First-principles data

Formula  Theory  Remark  Φ<sub>m</sub>,vac (separated metal slab) [eV]  Unrelaxed interfacial separation energy per unit area [J m⁻²]
largely disordered Al<sub>3</sub>Pt/Al<sub>2</sub>O<sub>3</sub> interface, with 2 O/nm² at the interface  r2SCAN meta-GGA  a learned potential made the glass  4.324  2.399
crystalline Tc on amorphous ZrO2 with 7 O/nm² between them  r2SCAN meta-GGA  a learned potential made the glass  5.901  2.464